Simulation summary

[r2SCAN+rVV10] Ca2PdSi (R3m): calculated VBM–CBM gap = 0.00 eV
[r2SCAN+rVV10] ErTeI (Pmmn) (remark: 4f levels left out): calculated VBM–CBM gap = 1.63 eV
[r2SCAN+rVV10] ZnC4N2S4O8F12 (P2_1/c): calculated VBM–CBM gap = 6.40 eV
[HSE06] Gd1.25Sc0.75O3 (Ia-3), disordered solid solution: calculated VBM–CBM gap = 5.38 eV
[HSE06] Ti0.125Al0.875N (P6_3mc), disordered solid solution: calculated VBM–CBM gap = 1.66 eV
[HSE06] Ba2V0.5As1.5O7 (P-1), disordered solid solution: calculated VBM–CBM gap = 5.27 eV
[HSE06] SrGe0.75Mo0.25O3 (Pm-3m), disordered solid solution: calculated VBM–CBM gap = 1.17 eV
[HSE06] Zn0.067Ge0.933Te (R3m), disordered solid solution: calculated VBM–CBM gap = 0.87 eV